- F6MgSn2 [P-1, triclinic]: r2SCAN volume per atom 20.1 Å³/atom